DFT results

Within DFT-r2SCAN, the (100) surface of In₄AlP₄Sb in Imm2 (d_slab = 8.4 Å) is found to have an electron affinity of 3.89 eV. A Sn dopant on a Fe site (Sn_Fe) (next to 4 Fe and 4 Ge) in D03 Fe₃Ge (1 out of 24) was studied in r2SCAN+rVV10 (remark: doubtful: it includes the strain energy of another functional's geometry), where its substitution energy equals 1.71 eV. Within r2SCAN+SOC, Ba₃Ge₄ in Immm is found to have a density of states within about 0.2 eV of the Fermi level of 0.491 states/eV per atom. Within DFT-r2SCAN, Cs₂RbAsF₆ in Fm3̄m is found to have a computed smallest direct gap of 4.978 eV. Within DFT-PBEsol, NbPd in P4/mmm is found to have a bulk modulus of 215 GPa. Within DFT-HSE06, MgIr₂Zn₆ in R3̄m is found to have a computed band gap of 0.00 eV. Within DFT-PBEsol, a Ga dopant on a Zn site (Ga_Zn) (site 2 of 2) in Sr₂AuZn₃ in Fmmm (1 out of 18) is found to have a substitution energy of -0.44 eV. Within DFT-HSE06, a Mo dopant on a Ti site (Mo_Ti) in TiTaSn₄ in I4/mcm (1 out of 4) is found to have a density of states within about 0.4 eV of the Fermi level of 0.440 states/eV per atom. Neutral W on the Pt site (W_Pt) in W₂CoPt in I4/mmm (vs. pure elements, 36 atoms/cell) was studied in DFT-r2SCAN, where its formation energy equals 1.65 eV. Within WC, Li₂ZnSiSe₂Te₂ in C2 is found to have a volume of 24.9 Å³/atom. Within r2SCAN+SOC, a neutral N vacancy (next to 1 Hf and 5 Ti) in HfTi4NbN6 in Pm (24-atom cell) is found to have a density of states within about 0.4 eV of the Fermi level of 0.393 states/eV per atom. The neutral Ca vacancy (V_Ca) in Ca₂Pt₃PdGe₄ in P4̄m2 (vs. pure elements, 30 atoms/cell) was studied in DFT-PBEsol (remark: doubtful: it relaxed to a cell whose proportions differ from the given one's by over 8%), where its formation energy equals 3.60 eV. The (101) surface of MgMo4Ir5 in P4/mmm (11.0 Å film) was studied in DFT-r2SCAN, where its surface energy equals 2.99 J/m2. Within MACE-MPA-0 (machine-learned potential), Ba₂SrMgSi₂ in Pmc2₁ is found to have a transverse speed of sound in a polycrystal of 2.219 km/s and an elastic Debye temperature of 232.8 K. Within MS0, CaAl₂Si₂ in P6₃/mmc is found to have a density of states within about 0.4 eV of the Fermi level of 0.115 states/eV per atom. Within DFT-r2SCAN, an In dopant on a Pb site (In_Pb) (site 2 of 6) in Pb₆SSe₃Te₂ in Pmm2 (1 out of 12) is found to have a lattice constant a of 4.407 Å, a lattice constant b of 6.277 Å, a lattice constant c of 13.23 Å, a mean distance from the doped site to its 6 nearest neighbours of 3.032 Å and a change in volume per atom of -1.015 %.